{"formula": "H-terminated Si(001)-(2×1) except at the reaction site", "case": "reaction Ge2H6(g) → Ge2H5* + H* (dissociative adsorption) at the two atoms of one dimer (bare Ge and bare Ge), surface supercell of 2.36 nm²", "xc": "rev-vdW-DF2//r2SCAN+rVV10", "remark": "r2SCAN+rVV10 missed its lab check on barriers", "activation energy from the adsorbed state [eV]": 0.57, "apparent barrier referenced to separated reactants [eV]": 0.07, "reverse barrier height Eb,rev [eV]": 1.88, "overall energy barrier (largest rise from any state to a later one) [eV]": 0.57}
{"formula": "H-covered Si(001)-2×1, strained by +1.5% in its plane", "case": "reaction SiCl2(g) + H* → SiHCl2* (insertion in a surface bond) at a surface Si atom, surface supercell of 2.44 nm²", "xc": "rev-vdW-DF2//r2SCAN+rVV10", "remark": "not checked against measurements", "activation energy from the adsorbed state [eV]": 0.68, "apparent barrier referenced to separated reactants [eV]": 0.08, "reverse barrier height Eb,rev [eV]": 1.83, "overall energy barrier (largest rise from any state to a later one) [eV]": 0.68}
{"formula": "α-quartz SiO2(0001) with a surface F density of 9.7 nm⁻²", "case": "etch step (*O)2SiF2 + CF2(g) → (*O)SiF2-CF2-*O (CF2 inserting into the Si-O back bond), in-plane cell area of 1.44 nm²", "xc": "HSE06-D3(BJ)//r2SCAN+rVV10 with a ωB97M-V cluster correction", "remark": "r2SCAN+rVV10 missed its lab check on barriers", "activation energy from the adsorbed state [eV]": 1.06, "ΔE‡ measured from the separated reactants [eV]": 0.86, "back-reaction barrier [eV]": 1.20, "overall energy barrier (largest rise from any state to a later one) [eV]": 1.06}